Computed values

r2SCAN shifted to the HSE06 gap predicts that KSr₂PuO₅ [Immm] has a static index of refraction (electronic only) of 1.86, an electronic contribution to the dielectric constant of 3.47, an optical constant n at 589 nm of 1.90, a Δn(λ → ∞) of 0.090, a Δn at 589 nm of 0.100 and a reciprocal dispersive power of 29.

r2SCAN+rVV10 shifted to the HSE06 gap predicts that KPdPS₄ [I4/mcm] has a static index of refraction (electronic only) of 2.16, an electronic contribution to the dielectric constant of 4.65, an optical constant n at 589 nm of 2.28, a Δn(λ → ∞) of 0.476, a Δn at 589 nm of 0.619 and a threshold energy for direct absorption of 1 per micrometer of 3.19 eV.

r2SCAN+rVV10 shifted to the HSE06 gap gives Si2H6Se [P43212] a static index of refraction (electronic only) of 1.85, an electronic contribution to the dielectric constant of 3.41, an optical constant n at 589 nm of 1.89, a Δn(λ → ∞) of 0.059, a Δn at 589 nm of 0.067 and a reciprocal dispersive power of 26.

r2SCAN+U shifted to the HSE06 gap predicts that MgMnV₄O₁₂ [C2] has a static index of refraction (electronic only) of 2.09, an electronic contribution to the dielectric constant of 4.39, an optical constant n at 589 nm of 2.21, a Δn(λ → ∞) of 0.139, a Δn at 589 nm of 0.173 and a reciprocal dispersive power of 9.5.

r2SCAN+U shifted to the HSE06 gap gives ZnFeSnO₄ [P4₁22] a static index of refraction (electronic only) of 2.00, an electronic contribution to the dielectric constant of 4.01, an optical constant n at 589 nm of 2.07, a Δn(λ → ∞) of 0.006, a Δn at 589 nm of 0.008 and a threshold energy for direct absorption of 1 per micrometer of 2.93 eV.

r2SCAN shifted to the HSE06 gap gives Ag₂ZrF₆ [P2₁/c] a static index of refraction (electronic only) of 1.54, an electronic contribution to the dielectric constant of 2.37, an optical constant n at 589 nm of 1.55, a Δn(λ → ∞) of 0.015, a Δn at 589 nm of 0.015 and a reciprocal dispersive power of 59.

r2SCAN+rVV10 shifted to the HSE06 gap gives CsAgB2Br8 [P-3] a static index of refraction (electronic only) of 1.89, an electronic contribution to the dielectric constant of 3.57, an optical constant n at 589 nm of 1.93, a Δn(λ → ∞) of 0.009, a Δn at 589 nm of 0.010 and a reciprocal dispersive power of 34.

r2SCAN shifted to the HSE06 gap predicts that RuSbO₄ [P2₁/c] has a static index of refraction (electronic only) of 2.57, an electronic contribution to the dielectric constant of 6.59, an optical constant n at 589 nm of 3.13, a Δn(λ → ∞) of 0.220, a Δn at 589 nm of 0.287 and a threshold energy for direct absorption of 1 per micrometer of 2.13 eV.

r2SCAN shifted to the HSE06 gap + spin-orbit coupling gives Ba2Bi2O2Te3 [C2/m] a static index of refraction (electronic only) of 3.56, an electronic contribution to the dielectric constant of 12.7, an optical constant n at 589 nm of 4.40, a Δn(λ → ∞) of 1.650, a Δn at 589 nm of 3.109 and a threshold energy for direct absorption of 1 per micrometer of 1.06 eV.

r2SCAN shifted to the HSE06 gap predicts that Zn₄ZrTiO₈ [C2/m] has a static index of refraction (electronic only) of 2.05, an electronic contribution to the dielectric constant of 4.22, an optical constant n at 589 nm of 2.11, a Δn(λ → ∞) of 0.098, a Δn at 589 nm of 0.112 and a reciprocal dispersive power of 27.

r2SCAN shifted to the HSE06 gap predicts that gallium fluoride [Fd3̄m] has a static index of refraction (electronic only) of 1.35, an electronic contribution to the dielectric constant of 1.81, an optical constant n at 589 nm of 1.35, a reciprocal dispersive power of 98, a threshold energy for direct absorption of 1 per micrometer of 8.38 eV and a calculated absorption edge offset above Eg of 0.45 eV. In the lab, GaF3 (R-3c) shows a refractive index of 1.457 (at 589 nm).

r2SCAN shifted to the HSE06 gap predicts that CaSnP₄O₁₂ [C2/c] has a static index of refraction (electronic only) of 1.64, an electronic contribution to the dielectric constant of 2.70, an optical constant n at 589 nm of 1.67, a Δn(λ → ∞) of 0.039, a Δn at 589 nm of 0.043 and a reciprocal dispersive power of 38.